DFT results

[r²SCAN] Al2GeS (space group #122), pressurized to 4 GPa: computed energy band gap = 1.36 eV
[r²SCAN] MnCo2Zn3 (space group #65), +0.5% equibiaxial strain in (001): electronic DOS in a window of about ±0.2 eV centered on the Fermi energy = 0.486 states/eV per atom, spin polarisation of the electronic states near the Fermi level = -50.35 %, maximum atom-resolved spin moment = 3.453 μ_B
[HSE06+D3] C4H8N2O2Se (space group P-1), -1.5% uniaxial strain along [010]: volume per atom = 9.8 Å3/atom
[r²SCAN] WCo7 (space group #225), +1% equibiaxial strain in (001): electronic DOS in a window of about ±0.2 eV centered on the Fermi energy = 0.904 states/eV per atom, spin polarisation of the electronic states near the Fermi level = -49.06 %, maximum atom-resolved spin moment = 2.127 μ_B, orbital magnetic moment of the most magnetic element = 0.062 μ_B, energy difference ΔE with respect to the unstrained lattice = 1.118 meV/atom, mean in-plane stress (negative in compression) = 1.649 GPa
[PBEsol] Mn2V2Cr3Ru (space group #47) (remark: doubtful): electronic DOS in a window of about ±0.2 eV centered on the Fermi energy = 0.836 states/eV per atom, spin polarisation of the electronic states near the Fermi level = 39.24 %, maximum atom-resolved spin moment = 2.251 μ_B
[WC] A15 trichromium silicide, +1% equibiaxial strain in (001): electronic DOS in a window of about ±0.2 eV centered on the Fermi energy = 0.695 states/eV per atom
[r²SCAN] Ta2Mo5 (space group #139): volume per atom = 16.2 Å3/atom
[optPBE-vdW] C6H6Se6 (space group #14): harmonic mean of the directional hole effective masses = 1.552 m_e